We ran DD-PBE0 on HSE06 geometries on a vacancy of In in bixbyite In2O3 (Ia-3) (charge +1, spin 1, on the In site with 6 O at a mean 2.19 Å, about C1 symmetry, nucleus: In with 6 O at 2.07 to 2.29 Å, 2.29 Å from the atom with the most spin) (remark: a lower, rearranged state exists; the state is in doubt; the isotropic part lacks core polarization) and found that its indium-115 isotropic HFC constant is -36.1 MHz and its axial hyperfine parameter b for indium-115 (with A∥ = a + 2b) is -0.54 MHz.